Simulation summary

GaRhS (space group #31), +2% uniaxial strain along [010], other dimensions held / hybrid DFT (HSE06) / ⟨d_NN⟩ 2.339 Å / distance from sulfur to the closest atom in its first coordination shell 2.280 Å / maximum first-shell bond length around sulfur 2.514 Å
YInO3 (space group Pnma), +3% biaxial strain in the (001) plane, other dimensions held / hybrid DFT (HSE06) / ⟨d_NN⟩ 2.181 Å / distance from indium to the closest atom in its first coordination shell 2.143 Å / maximum first-shell bond length around indium 2.285 Å
CoCuTi2 (space group #44), on the lattice of CoCuAl2 / DFT-PBEsol / ⟨d_NN⟩ 2.482 Å / mean bond length between the Ti site and its 12 nearest neighbours 2.591 Å
AsGa3InSb3 (space group #156), on the lattice of InGa3PSb3 / DFT (r2SCAN) / ⟨d_NN⟩ 2.592 Å / mean bond length between the As site and its 4 nearest neighbours 2.545 Å
CN3NbTi3 (space group #25), on the lattice of Ti3VCN3 / DFT (r2SCAN) / ⟨d_NN⟩ 2.085 Å / mean bond length between the Nb site and its 6 nearest neighbours 2.135 Å
CCrFe2Sn (space group #123), +3% uniaxial strain along [001], other dimensions held / DFT (r2SCAN) / ⟨d_NN⟩ 2.142 Å / distance from iron to the closest atom in its first coordination shell 1.953 Å / maximum first-shell bond length around iron 1.953 Å
RbSTeY (space group #160), on the lattice of CsYSTe / DFT (r2SCAN) / ⟨d_NN⟩ 3.077 Å / mean bond length between the Rb site and its 6 nearest neighbours 3.622 Å
Cd2MgTe4Zn (space group #8), +3% biaxial strain in the (010) plane, other dimensions held / DFT (r2SCAN) / ⟨d_NN⟩ 2.792 Å / distance from cadmium to the closest atom in its first coordination shell 2.862 Å / maximum first-shell bond length around cadmium 2.929 Å
HgO (mercury oxide) (space group #186), on the lattice of CdO / DFT (r2SCAN) / ⟨d_NN⟩ 2.170 Å / mean bond length between the Hg site and its 4 nearest neighbours 2.203 Å
AlInPSb (space group #25), -3% biaxial strain in the (001) plane, other dimensions held / DFT (r2SCAN) / ⟨d_NN⟩ 2.476 Å / distance from phosphorus to the closest atom in its first coordination shell 2.387 Å / maximum first-shell bond length around phosphorus 2.539 Å
HfNi5 (space group Cmmm), on the lattice of HfPd5 / DFT (r2SCAN) / ⟨d_NN⟩ 2.729 Å / mean bond length between the Ni site and its 12 nearest neighbours 2.798 Å
Al4Ni2TaTi (space group #25), -3% uniaxial strain along [001], other dimensions held / DFT (r2SCAN) / ⟨d_NN⟩ 2.515 Å / distance from nickel to the closest atom in its first coordination shell 2.396 Å / maximum first-shell bond length around nickel 2.888 Å